With a collision-limit estimate on r²SCAN-D4//PBE0-D3(BJ), we obtain for the gas-phase reaction ScCl2(NEt2) → ScCl2 + NEt2 (remark: not checked against measurements) a log10 of an upper bound on the high-pressure rate constant in s⁻¹ (200 °C) of -20.0, a log10 of an upper bound on the high-pressure rate constant in s⁻¹ (300 °C) of -13.1 and a log10 of an upper bound on the high-pressure rate constant in s⁻¹ (400 °C) of -8.3.
With ωB97M-V//r²SCAN+rVV10, we obtain for the reaction O-H* + Ru(dmbd)(CO)3 → O-Ru(CO)3(dmbd·H)* (Ru(dmbd)(CO)3 = tricarbonyl(2,3-dimethylbutadiene)ruthenium) at a full inhibitor layer of butylphosphonic acid (bound by BuPO3H2 + OH* → PC4H10O3* + H2O; 3.4 per nm²), less one molecule per cell, on a-SiO2 (4.1 OH/nm²) (surface cell area 1.45 nm²) (remark: not checked against measurements; one patch of a glass that a learned potential made; the slab has a lower form) a reaction energy (from the separated reactants to the adsorbed products) of 0.20 eV.
With LDA, we obtain for wurtzite AlN with 2.08% B on the cation sublattice (zero external stress, random alloy modelled by one Al47BN48 SQS) a static permittivity perpendicular to c (at fixed strain) of 8.15 and a static permittivity along c (at fixed strain) of 9.60.
With HSE06, we obtain for the Cl_O defect in a-Ga-Zn-O (Ga/Zn = 1/1) (site: O, original coordination: 2 Ga (1.84, 1.86 Å) + 1 Zn (1.94 Å), Fermi level: CBM, reference states: ½Cl2 and ½O2) (remark: a learned potential made the glass; not checked against measurements; one site in one model) a formation energy (charge +1) of 2.57 eV.
With RPBE on rescaled r²SCAN geometries, we obtain for cubic Ni1 Si2 [Fm-3m] (remark: not checked against measurements) a bulk ballistic conductance per area at 300 K (along [001]) of 0.569 ×10¹⁵ S/m².
Calculations on a Zn atom (bonded to 4 O at 1.94 to 2.03 Å) in a-In–Ga–Zn–O with cation ratio In:Ga:Zn = 3:2:1 (non-defective cell, melt-quench realization 1) with r²SCAN with semicore states (remark: such values missed their lab check; a learned potential made the glass) yield a quadrupole coupling C_Q of ⁶⁷Zn of 18.8 MHz.
Calculations on an ordered monolayer of the phosphonic acid C12H27O3P (R-PO(OH)2 → RPO3H* + ½ H2, R = dodecyl) on bare TiN(100) with BEEF-vdW on rev-vdW-DF2 geometries (remark: this kind of calculation missed its lab check) yield a packing density with the lowest energy per molecule (out of 3.2, 3.74 and 4.48) of 3.20 molecules/nm².
With detailed balance with unit sticking on rev-vdW-DF2, we obtain for N2 on the Si/Ti-terminated C54 TiSi2(131) surface (a < b < c setting) (remark: this method missed its lab check on binding energies) a log10 of the desorption rate constant in s⁻¹ (200 °C) of 8.0, a log10 of the desorption rate constant in s⁻¹ (300 °C) of 9.4 and a log10 of the desorption rate constant in s⁻¹ (400 °C) of 10.3.
Calculations on gaseous SnHI3 (name: hydridotriiodotin) with binary-encounter-Bethe (BEB) theory on Hartree-Fock orbitals with an ωB97M-V threshold (remark: not checked against measurements) yield a total electron-impact ionization cross section at 70 eV of 18.8 Å², a total electron-impact ionization cross section at 100 eV of 17.1 Å², a total electron-impact ionization cross section at 200 eV of 12.3 Å², a total electron-impact ionization cross section at 500 eV of 6.67 Å² and a total electron-impact ionization cross section at 1000 eV of 3.91 Å².
With PBE0-D3(BJ)//ωB97X-D3(BJ), we obtain for gas-phase silyl group transfer between WF6 and SiH4 producing W(SiH3)F5 and HF (remark: not checked against measurements) a reaction enthalpy at 298 K of 153.3 kJ/mol.
Calculations on the reaction CH2NH2* → CH2NH* + H* on Si-terminated ZrSi2(021) (axes c < a < b) with optB88-vdW//rev-vdW-DF2 (remark: not checked against measurements) yield a reaction energy (each species adsorbed separately) of 0.05 eV.
Calculations on [Fe(C2H7NO)(H2O)5]³⁺(aq) (octahedral, sextet, ligand bound by 1 alcohol O, protonated at amine N; ligand, in any protonation state: ethanolamine) with B3LYP-D4/C-PCM with 12 explicit outer waters yield a mean bond length from Fe to the ligand's alcohol O of 1.864 Å, a mean bond length from Fe to water of 2.095 Å, a number of hydrogen bonds donated to the outer waters of 10 and a number of hydrogen bonds accepted from the outer waters of 1.
With a collision-limit estimate on PBE0-D3(BJ), we obtain for the gas-phase reaction Al(NiPr2)3 → Al(NiPr2)2 + NiPr2 (remark: not checked against measurements) a log10 of an upper bound on the high-pressure rate constant in s⁻¹ (200 °C) of -15.8, a log10 of an upper bound on the high-pressure rate constant in s⁻¹ (300 °C) of -9.3 and a log10 of an upper bound on the high-pressure rate constant in s⁻¹ (400 °C) of -4.7.
With rev-vdW-DF2, we obtain for CH on B-precovered Ir(111) (23.3 B/nm²) (supercell area of 1.03 nm²) (remark: this method missed its lab check on clean surfaces; the surface itself rearranges; the layer rearranges into a lower form than its reference; the search may have missed a lower arrangement of the layer) a formation energy (against CH4(g) and H2(g)) of -0.37 eV and a change in adsorption energy from the clean surface (positive if weaker) of -0.78 eV.
With r²SCAN+rVV10 on rev-vdW-DF2 geometries, we obtain for an ordered monolayer of the carboxylic acid C13H10O2 (R-COOH → RCOO* + H*, R = biphenyl-4-yl, H* on a surface anion) on bare (0001) surface of α-Al2O3 (molecular coverage 5.11 nm⁻², 2 per periodic cell) (remark: this kind of calculation missed its lab check; such changes were mostly too negative) a change in work function on coating (the step in the vacuum level, with no band bending) of -0.96 eV.
With LAK on r²SCAN geometries, we obtain for an In atom (bonded to 6 O; 3.95 Å from the defect) at interstitial H (charge -1; as H on metal; nearest metals Zn at 1.6 Å, Zn at 1.7 Å, In at 3.2 Å, In at 3.2 Å and Ga at 3.3 Å) in InGaZnO4 in the amorphous state (remark: such values missed their lab check, which had only other elements; a learned potential made the glass; usually not the lowest form at this charge; the sign means little, as η is near 1) a quadrupole coupling C_Q of ¹¹⁵In of 83 MHz.
With scalar-relativistic r²SCAN, we obtain for an isolated system of one neutral technetium atom and one neutral tin atom (technetium projectile, tin target at rest, energies in the laboratory system, classical scattering by the repulsive branch of the lowest state identified) (remark: not checked against measurements) a nuclear stopping cross section (at 182 eV) of 480 eV Å², a nuclear stopping cross section (at 547 eV) of 912 eV Å², a nuclear stopping cross section (at 1825 eV) of 1700 eV Å² and a nuclear stopping cross section (at 5474 eV) of 2790 eV Å².
With rev-vdW-DF2, we obtain for the reaction PO* → O* + P* on Rh(111) (remark: not checked against measurements) a reaction energy (each species adsorbed separately) of 0.19 eV.
Calculations on CH3I* → CH3* + I* on Mo(321) with RPBE//rev-vdW-DF2 yield an activation barrier from the adsorbed reactant of 0.25 eV and an energy of the transition state relative to the gas-phase reactant of -0.42 eV.
With optB88-vdW//rev-vdW-DF2, we obtain for CH3NC(CH3)(O)NCH3 adsorbed on the Co (0001) facet (remark: the same calculation in rev-vdW-DF2 missed its lab check) a formation energy (against CH4(g), NH3(g), H2O(g) and H2(g)) of 3.96 eV.
Calculations on an Al atom (bonded to 4 Cl; one of 2 alike) of gaseous aluminium trichloride dimer (Al2Cl6) (in the isolated-molecule limit) with RPBE ΔSCF on r²SCAN+rVV10 geometries (remark: its lab check passed, but lacked some of these elements; its calibration, in a metal, may not carry over) yield a core-level Al 2p3/2 binding energy (from the vacuum level, calibrated to one measured line) of 82.33 eV.
With DD-PBE0, we obtain for an interstitial O2 molecule in a-InGaZnO of composition In:Ga:Zn = 1:3:2 (at a site beside a void where it rests at charge 0 as a triplet O2 molecule, with O bonded to In at 2.39 Å, and O bonded to Zn at 2.41 Å) (remark: a learned potential made the glass; not checked against measurements, and a related check on crystals missed; one site in one model) an effective correlation energy U of 0.44 eV.
With transition-state theory on r²SCAN+rVV10, we obtain for the reaction [C8H17O3P]H* + MoCl5 → [C8H17O3P]MoCl4* + HCl at a full inhibitor layer of octylphosphonic acid (bound by OctPO3H2 + NH2* → PC8H18O3* + NH3; 4.3 per nm²), less one molecule per cell, on amorphous Si3N4 with 4.3 NH2 and 4.3 NH per 100 Å² of surface (cell footprint 1.16 nm², gas pressure set to 10 Pa) (remark: not checked against measurements; an unconfirmed saddle; its edge-sharing tetrahedra may be unusually reactive; one patch of a glass that a learned potential made; the reference layer relaxed to a lower form; the slab has a lower form; with estimated vibrations) a Arrhenius activation energy of the reaction from the adsorbed state (400 °C) of 0.87 eV, a log10 of the prefactor of the reaction from the adsorbed state in s⁻¹ (400 °C) of 11.8, a log10 of the rate constant of the reaction from the adsorbed state in s⁻¹ (400 °C) of 5.3 and a log10 of the reaction probability per collision (400 °C) of -8.6.
Calculations on the reaction AlEt3 → AlEt2* + Et* (AlEt3 = triethylaluminium) at a full inhibitor layer of aniline (bound by aniline → C6H6N* + ½ H2; 1.9 per nm²) on bare Ru(0001) (1.57 nm² cell) with rev-vdW-DF2//r²SCAN+rVV10 (remark: not checked against measurements; from a constrained structure, not a true saddle) yield a transition-state energy (relative to the separated reactants) of -0.92 eV and an activation barrier (from the adsorbed state) of 0.66 eV.
Calculations on a metal with a share of the trapped electrons at an O vacancy holding one H (charge -1; with two electrons trapped on metals) in a-In–Ga–Zn–O with cation ratio In:Ga:Zn = 2:1:3 with LAK ΔSCF on r²SCAN geometries (remark: not checked against measurements; a learned potential made the glass; without the cell's charged background, about 0.2 eV higher per unit of positive charge; some sites may ionize in a larger cell; some sites include a lasting rearrangement of the glass; most sites are probably less stable than at charge +1) yield a core-level In 3d binding-energy shift (relative to its element's mean in the defect-free film, mean over 8 sites where that is In) of -0.23 eV, a core-level In 3d binding-energy shift (relative to its element's mean in the defect-free film, lowest of 8 sites where that is In) of -0.46 eV and a core-level In 3d binding-energy shift (relative to its element's mean in the defect-free film, highest of 8 sites where that is In) of 0.08 eV.
Calculations on SiHF3 adsorbed on Si-terminated tetragonal MoSi2(112) with optB88-vdW//rev-vdW-DF2 (remark: the same calculation in rev-vdW-DF2 missed its lab check on binding energies) yield a harmonic free energy of adsorption at 10 Pa (200 °C) of 0.80 eV, a harmonic free energy of adsorption at 10 Pa (300 °C) of 1.01 eV and a harmonic free energy of adsorption at 10 Pa (400 °C) of 1.22 eV.
With HSE06 ΔSCF on r²SCAN+rVV10 geometries, we obtain for a C atom (bonded to 3 H and O; one of 3 alike) of gaseous trimethoxy(propyl)silane (Si(nPr)(OMe)3) (in the isolated-molecule limit) a core-level C 1s binding energy (from the vacuum level, calibrated to one measured line) of 292.13 eV and a core-level C 1s binding-energy shift (relative to C bonded to 4 H in gaseous CH4) of 1.29 eV.
With harmonic transition-state theory on RPBE//rev-vdW-DF2, we obtain for the reaction SiHI* → SiH* + I* on Si-terminated TaSi2(10-12) (remark: the surface itself rearranges) a log10 of the backward rate constant in s⁻¹ (300 °C, per site at unit coverages) of 5.1.
Calculations on Fe_Al in zinc-blende AlAs (net charge: -1, number of unpaired electrons: 4) with r²SCAN yield a distance from Fe to As (the 4 nearest As) of 2.45 Å and a stretching force constant between Fe and As (the 4 nearest As) of 5.2 eV/Å².
Calculations on an isolated 0.67 nm thick (110) slab of cubic W [Im-3m] (3 atomic planes, ordered array of 7 F adatoms per nm² on the upper surface, at 300 K, current flow in the [001] direction) with RPBE on rescaled r²SCAN geometries (remark: not checked against measurements) yield a ballistic conductance per width of 8.59 G₀/nm, a ballistic conductance per cross-sectional area of 0.981 ×10¹⁵ S/m², a ratio to the bulk's ballistic conductance per area of 1.09, a ratio to the bulk's conductivity (at the same constant relaxation time) of 0.791 and a ratio to the clean film's ballistic conductance (along the same crystal direction) of 0.751.
Calculations on a Zn atom (bonded to 4 O; 3.85 Å from the defect) at interstitial H (charge -1; as H on metal; nearest metals Zn at 1.7 Å, Zn at 1.7 Å, Ga at 2.5 Å, Zn at 3.0 Å and Ga at 3.2 Å) in a-In–Ga–Zn–O with cation ratio In:Ga:Zn = 1:1:2 with HSE06 on r²SCAN geometries (remark: such values missed their lab check; a learned potential made the glass; usually not the lowest form at this charge) yield a quadrupole coupling C_Q of ⁶⁷Zn of -20.8 MHz.
With scalar-relativistic PBE0, we obtain for an isolated system of one neutral ruthenium atom and one neutral xenon atom (lowest state identified, spin-unrestricted SCF) (remark: unlike r2SCAN's) a net number of unpaired spins (0.5 Å apart) of 2.